Computed values

When monoclinic La₂Pd₄Pt₃AuAg₂ (space group Pm, #6) is calculated with PBEsol, the bulk modulus B_0 is 152 GPa.

We ran r2SCAN+D3(BJ) on trigonal Ti₂Sn₃S₇Se₃ (space group P3m1, #156) and found that its bulk modulus B_0 is 37 GPa.

When trigonal strontium magnesium gold silicide (SrMgAu₂Si₂) (space group P-3m1, #164) is calculated with PBEsol, the bulk modulus B_0 is 81 GPa.

When Rb2CaF4 (space group I4/mmm) is calculated with PBEsol, the bulk modulus B_0 is 39 GPa.

We ran PET-OMat-S (machine-learned potential) on monoclinic intermetallic Co₂Ni₄Pt₃ (space group C2/m, #12) and found that its bulk modulus B_0 is 212 GPa.

We ran MACE-MPA-0 (machine-learned potential) on hexagonal intermetallic YSc₂Al₆ (space group P6/mmm, #191) and found that its bulk modulus B_0 is 76 GPa.

When tetragonal intermetallic TaV₅Rh₂ (space group P-4m2, #115) is calculated with PBEsol, the bulk modulus B_0 is 235 GPa.

When cubic rhodium silicide (RhSi₂) (space group Fm-3m, #225) is calculated with r2SCAN, the bulk modulus B_0 is 173 GPa.

We ran r2SCAN on hexagonal intermetallic LaGaAl (space group P6₃/mmc, #194) and found that its bulk modulus B_0 is 69 GPa.

We ran HSE12 on cubic Ca₃GeO₅ (space group P-43m, #215) and found that its bulk modulus B_0 is 105 GPa.

When TlGeSbBr6 (space group P312) is calculated with PET-OMat-S (machine-learned potential), the bulk modulus B_0 is 13 GPa.

When trigonal scandium gallium aluminum phosphide (Sc₂GaAl₃P₆) (space group P31m, #157) is calculated with HSE06, the bulk modulus B_0 is 80 GPa.

When Nb3Sb (space group Pm-3n) is calculated with PBEsol, the bulk modulus B_0 is 189 GPa.

We ran PET-OMat-S (machine-learned potential) on monoclinic intermetallic Ta₃NbPt (space group Cm, #8) and found that its bulk modulus B_0 is 202 GPa.

When ZnCd3At8 (space group P-3m1) is calculated with PET-MAD-S 1.6+D3(BJ) (machine-learned potential), the bulk modulus B_0 is 19 GPa.

When monoclinic intermetallic Zr₈AgAuIn₂ (space group C2/m, #12) is calculated with HSE06, the bulk modulus B_0 is 98 GPa.

When rhombohedral lead magnesium selenide (Pb₄MgSe₅) (space group R-3m, #166) is calculated with PET-OMAD-S (machine-learned potential), the bulk modulus B_0 is 51 GPa.

We ran SG4 on hexagonal intermetallic SrAg₂Al₃ (space group P6/mmm, #191) and found that its bulk modulus B_0 is 77 GPa.

We ran MACE-MPA-0+D3(BJ) (machine-learned potential) on tetragonal CeNI (space group P4/nmm, #129) and found that its bulk modulus B_0 is 36 GPa.

We ran MACE-MPA-0 (machine-learned potential) on tetragonal intermetallic Ti₃RuPd₄ (space group P4/mmm, #123) and found that its bulk modulus B_0 is 158 GPa.

We ran PBEsol on monoclinic Ba₂Ag₅BiSe₅S (space group Cm, #8) and found that its bulk modulus B_0 is 54 GPa.

When triclinic AcAg₂BSe₃S (space group P1, #1) is calculated with SevenNet-0 (machine-learned potential), the bulk modulus B_0 is 49 GPa.

We ran r2SCAN on SrSnHgO2Cl2 (space group Cm) and found that its bulk modulus B_0 is 38 GPa.

When CaAg2SiSe2S2 (space group C2) is calculated with PBEsol, the bulk modulus B_0 is 44 GPa.

We ran PBEsol on BaCaPt2N2 (space group P-4m2) and found that its bulk modulus B_0 is 111 GPa.

We ran PET-OMAD-S (machine-learned potential) on orthorhombic calcium tin titanium oxide (CaSnTi₂O₆) (space group Amm2, #38) and found that its bulk modulus B_0 is 92 GPa.

When Rb2AuAs (space group Cmcm) is calculated with PET-OMAD-S+D3(BJ) (machine-learned potential), the bulk modulus B_0 is 25 GPa.

We ran MACE-MPA-0 (machine-learned potential) on hexagonal intermetallic Ti₆CuSn₂ (space group P-62m, #189) and found that its bulk modulus B_0 is 117 GPa.

When orthorhombic intermetallic TiTaMoAl (space group Pmmm, #47) is calculated with PBEsol (remark: doubtful: it relaxed to a cell whose proportions differ from the given one's by over 8%), the bulk modulus B_0 is 179 GPa.

When cubic intermetallic CaAg₅ (space group F-43m, #216) is calculated with PBEsol, the bulk modulus B_0 is 85 GPa.

When hexagonal francium zinc iodide (FrZnI₃) (space group P6₃/mmc, #194) is calculated with PET-MAD-S 1.6+D3(BJ) (machine-learned potential), the bulk modulus B_0 is 17 GPa.

We ran PET-OMAD-S (machine-learned potential) on cubic manganese (space group Fm-3m, #225) and found that its bulk modulus B_0 is 277 GPa. In the lab, Mn (cubic, I-43m) shows a bulk modulus of 125 GPa (293 K, adiabatic).